Simulation summary

* Pt-In compound Pt4In (space group Imma), (001) surface, 20.8 Å film: PBEsol near-Fermi-level density of states (DOS, window half-width ≈ 0.2 eV) 0.763 states/eV per atom
* Sc-Ti-In compound ScTi3In3 (space group P6_3/m), (0001) surface, 4.7 Å film: HISS (remark: doubtful: it includes the strain energy of another functional's geometry) surface energy per unit area 1.2 J/m²
* TiGeTe4 (space group Cmc2_1): SevenNet-0+D3(BJ) (machine-learned potential) lowest optical-branch frequency at the BZ center (negative for an imaginary mode) 17.59 cm-1
* lanthanum ruthenium gallium carbide La2Ru2Ga2C, thin film exposing the (100) face, about 13 Å thick (on the ordered crystal's own axes): PBEsol work function 3.7 eV
* Pt-Al compound PtAl8 (space group I4/mmm), He_i⁰ center, 27-atom cell: PBEsol near-Fermi-level density of states (DOS, window half-width ≈ 0.4 eV) 0.352 states/eV per atom
* ordered Ta0.5Nb0.5W7 (space group Cmmm), Ta_W⁰ center (site 4 of 6), 32-atom cell: SG4 near-Fermi-level density of states (DOS, window half-width ≈ 0.4 eV) 0.401 states/eV per atom
* Sc-Zr-Ru-Co compound ScZrRuCo (space group P4mm): PBEsol unit-cell parameter a 3.178 Å, lattice constant c 6.257 Å, crystallographic density Dx 7.785 g/cm^3, average nearest-neighbour interatomic distance 2.722 Å, min. internuclear distance 2.697 Å
* KGeF2Cl (space group P21/m): PBEsol (remark: doubtful) hole conductivity effective mass (directional harmonic mean) 0.916 m0